Calculated properties

Crystal	Symmetry	Case	Theory	Remark	Result
Si	Fd-3m, No. 227	ordered alloy with As substituting for 1 of 32 Si atoms, charge-neutral Si31As cell with I-43m symmetry, under [111] uniaxial tensile stress, remaining stresses zero	r2SCAN meta-GGA	run without spin, though a magnetic state lies lower at the highest stress	volumetric strain at a tensile strain of 15% 11.2 %; volumetric strain at a tensile strain of 17.5% 13.4 %; volumetric strain at a tensile strain of 18.2% 14.0 %; volumetric strain at a tensile strain of 18.8% 14.6 %; volumetric strain at a tensile strain of 19.4% 15.1 %; volumetric strain at a tensile strain of 20% 15.7 %
N1 Ta1	P-6m2, No. 187	WC prototype, relaxed (0001)[1-100] shear at constant hydrostatic pressure P = −2 GPa, stress and strain referenced to the unsheared state at that pressure	r2SCAN meta-GGA	-	change in volume when sheared to 15.8% strain 2.1 %; change in volume when sheared to 17.5% strain 2.5 %; change in volume when sheared to 21% strain 3.6 %
Ga1 N1	P6_3mc, No. 186	ordered alloy with Al substituting for 1 of 4 Ga atoms, wurtzite-type, uncharged Ga3AlN4 cell in space group P3m1 with full (0001) monolayers of Al, [0001] tensile loading with all other stresses relaxed to zero	r2SCAN meta-GGA	-	volumetric strain at a tensile strain of 1% 0.6 %; volumetric strain at a tensile strain of 2.5% 1.6 %; volumetric strain at a tensile strain of 5% 3.3 %; volumetric strain at a tensile strain of 7.5% 5.3 %; volumetric strain at a tensile strain of 10% 7.3 %; volumetric strain at a tensile strain of 12.5% 9.7 %
Ge	Fd-3m, No. 227	ordered alloy with B substituting for 1 of 16 Ge atoms, charge-neutral Ge15B cell with F-43m symmetry, under [111] uniaxial tensile stress, remaining stresses zero	r2SCAN meta-GGA	-	volumetric strain at a tensile strain of 14.4% 10.9 %; volumetric strain at a tensile strain of 15% 11.3 %; volumetric strain at a tensile strain of 15.6% 11.9 %; volumetric strain at a tensile strain of 16.2% 12.7 %; volumetric strain at a tensile strain of 17.5% 13.7 %
Mo1 Si2	I4/mmm, No. 139	C11b phase, under uniaxial compressive stress along [110]	r2SCAN meta-GGA	past the first instability in r2SCAN	volumetric strain (expansion positive) under 16% compressive strain -8.4 %; volumetric strain (expansion positive) under 18% compressive strain -7.6 %; volumetric strain (expansion positive) under 19% compressive strain -6.9 %; volumetric strain (expansion positive) under 20% compressive strain -5.4 %
Al1 N1	P6_3mc, No. 186	ordered alloy with Cd substituting for 1 of 8 Al atoms, wurtzite phase, neutral Al7CdN8 cell with P3m1 symmetry, sheared on the (10-10) plane in the [-12-10] direction, all other stresses relaxed to zero	r2SCAN meta-GGA	-	change in volume when sheared to 1.4% strain 0.0 %; change in volume when sheared to 3.5% strain 0.0 %; change in volume when sheared to 7% strain -0.1 %; change in volume when sheared to 10.5% strain -0.3 %; change in volume when sheared to 14% strain -0.7 %; change in volume when sheared to 17.5% strain -1.2 %
CoSi2	Fm-3m	fluorite-type structure, in shear on (001) along [100], other stresses relaxed	r2SCAN meta-GGA	past the first instability in r2SCAN	change in volume when sheared to 10.5% strain 0.1 %; change in volume when sheared to 14% strain -0.1 %; change in volume when sheared to 15.8% strain -0.1 %; change in volume when sheared to 17.5% strain -0.2 %; change in volume when sheared to 21% strain -0.3 %; change in volume when sheared to 24.5% strain -0.6 %
As1 Ga1	F-43m, No. 216	ordered alloy with Sb substituting for 1 of 8 As atoms, neutral Ga8As7Sb supercell, space group F-43m, (111)[11-2] shear, all other stress components relaxed	r2SCAN meta-GGA	-	change in volume when sheared to 42% strain -4.8 %; change in volume when sheared to 45.5% strain -5.9 %
C	Fd-3m, No. 227	ordered alloy with Sn substituting for 1 of 16 C atoms, charge-neutral C15Sn cell with F-43m symmetry, under [111] uniaxial tensile stress, remaining stresses zero	r2SCAN meta-GGA	-	volumetric strain at a tensile strain of 1% 0.6 %; volumetric strain at a tensile strain of 2.5% 1.4 %; volumetric strain at a tensile strain of 3.8% 2.0 %; volumetric strain at a tensile strain of 4.4% 2.2 %; volumetric strain at a tensile strain of 5% 2.5 %; volumetric strain at a tensile strain of 5.6% 2.8 %
In1 P1	F-43m, No. 216	uniaxial tension along [111] superimposed on a constant hydrostatic pressure of 4 GPa, other stress components relaxed, stress and strain relative to the hydrostatic state	r2SCAN meta-GGA	-	volumetric strain at a tensile strain of 1% 0.5 %; volumetric strain at a tensile strain of 2.5% 1.2 %; volumetric strain at a tensile strain of 5% 2.4 %; volumetric strain at a tensile strain of 7.5% 3.7 %; volumetric strain at a tensile strain of 10% 5.2 %; volumetric strain at a tensile strain of 12.5% 6.7 %
N1 Ti1	Fm-3m, No. 225	fully relaxed (001)[100] shear deformation	r2SCAN meta-GGA	-	change in volume when sheared to 1.4% strain 0.0 %; change in volume when sheared to 3.5% strain 0.0 %; change in volume when sheared to 7% strain 0.0 %; change in volume when sheared to 10.5% strain 0.0 %; change in volume when sheared to 14% strain 0.1 %; change in volume when sheared to 17.5% strain 0.3 %
Al1 Ru1	Pm-3m, No. 221	uniaxial strain ε_zz, z ⊥ (110), ε_xx = ε_yy = ε_xy = 0	r2SCAN meta-GGA	run without spin, though a magnetic state lies lower at the highest stress; past the first instability in r2SCAN	volumetric strain at a tensile strain of 18% 18.0 %; volumetric strain at a tensile strain of 21% 21.0 %; volumetric strain at a tensile strain of 24% 24.0 %; volumetric strain at a tensile strain of 27% 27.0 %; volumetric strain at a tensile strain of 30% 30.0 %; volumetric strain at a tensile strain of 33% 33.0 %
Mo	Im-3m, No. 229	fully relaxed (112)[-1-11] shear deformation	r2SCAN meta-GGA	-	change in volume when sheared to 1.4% strain 0.0 %; change in volume when sheared to 3.5% strain 0.1 %; change in volume when sheared to 7% strain 0.2 %; change in volume when sheared to 10.5% strain 0.4 %; change in volume when sheared to 14% strain 0.8 %; change in volume when sheared to 17.5% strain 1.1 %